r2SCAN meta-GGA predicts that Mg8Pd (space group I4/mmm) has a plasma frequency ω_p of 5.78 eV, a root-mean-square Fermi velocity of 9.53 ×10⁵ m/s, a λ × ρ_0 of 15.4 ×10⁻¹⁶ Ω m², a lowest free-carrier plasma energy of 5.40 eV, a maximum plasma frequency of 5.96 eV and a resistivity scaling figure of merit ρλ for the best axis of 15.1 ×10⁻¹⁶ Ω m².
r2SCAN meta-GGA gives FeRu₄Zn₂Ge (space group P4/mmm, tetragonal) a volume of 13 A^3/atom.
r2SCAN meta-GGA predicts that Mo₃AuN (space group Pm-3m, cubic) has a D(E_F) of 0.82 per eV per atom.
r2SCAN meta-GGA predicts that MnRhGe (space group Ima2) has an average Mn Bader charge of 0.87 e, an average Rh Bader charge of -0.69 e and an average Ge Bader charge of -0.18 e.